Calculated properties

crystal	space group	system	functional	remark	surface energy [J/m^2]	observed
L11 PtCu	-	(11-20) slab, t_film = 5.5 Å	r2SCAN	doubtful: it includes the strain energy of another functional's geometry	2.11	-
Li4Cl3Br	#12	(010) slab, t_film = 7.3 Å	r2SCAN	doubtful: it includes the strain energy of another functional's geometry	0.33	-
wurtzite indium phosphide	#186	(10-10) slab, t_film = 14.6 Å	PBE	-	0.51	InP (F-43m): surface energy = 0.86 J/m² ((110) face, fracture surface energy)
InGaP2	P3m1	(11-20) surface, 10.0 Å film	PBEsol+D3	doubtful: it includes the strain energy of another functional's geometry	0.83	-
NaC (sodium carbide)	#142	(110) slab, t_film = 4.7 Å	CHGNet 0.3.0 (machine-learned potential)	-	0.32	-
RhWO2S2	Cmmm	(010) surface, 16.0 Å film	PBEsol	-	0.79	-
α-gallium(III) oxide	-	(0001) slab, t_film = 9.0 Å	rev-vdW-DF2	doubtful: it includes the strain energy of another functional's geometry	1.30	-
Co2Pd	#139	(110) slab, t_film = 9.4 Å	MACE-MPA-0 (machine-learned potential)	-	1.85	-
CuAl7	#65	(010) slab, t_film = 17.3 Å	PBE	-	0.98	-
FeB-type HfSi	Pnma	(100) surface, 13.8 Å film	SevenNet-l3i5 (machine-learned potential)	-	2.25	-
MgZnSe2	#160	(11-20) slab, t_film = 8.3 Å	r2SCAN	-	0.46	-
GeSiO4	P21/c	(010) surface, 8.7 Å film	LDA	doubtful: it includes the strain energy of another functional's geometry	1.42	-
orthorhombic tridymite (silica)	#20	(110) slab, t_film = 4.4 Å	PBE	-	0.53	SiO2 (amorphous): mean surface energy = 0.26 J/m² (296 K, total surface energy, anhydrous, heat of solution)
Fe2Ni	I4/mmm	(110) surface, 8.6 Å film	PBEsol	-	2.76	-
ScAlO3 (scandium aluminate)	#161	(11-20) slab, t_film = 5.1 Å	SevenNet-l3i5 (machine-learned potential)	-	1.33	-
ZrTiO4	Pmma	(100) surface, 9.7 Å film	PW91	doubtful: it includes the strain energy of another functional's geometry	0.72	-